Simulation summary

At the PBEsol level, a rhombohedral MnFe3(11-20) slab in R-3m (6.0 Å thick layer) (remark: doubtful) shows an E_vac − EF of 4.5 eV.

According to PBE, an orthorhombic TaTiSi2(1 0 0) slab in Cmmm (3.6 Å thick layer) has an E_vac − EF of 3.6 eV.